Calculated properties

The Ca–H complex (Ca$_{Zr}$–H$_{i}$) in monoclinic ZrO$_2$ (charge 0, spin 1/2, about C1 symmetry, nucleus: Zr with 7 O at 2.09 to 2.17 Å, 2.09 Å from the atom with the most spin) was studied in HSE06 hybrid DFT (remark: this charge is never the stable one; the isotropic part is numerically unsure by about 3 MHz; the isotropic part lacks core polarization), where its isotropic hyperfine parameter a for zirconium-91 equals 13.0 MHz.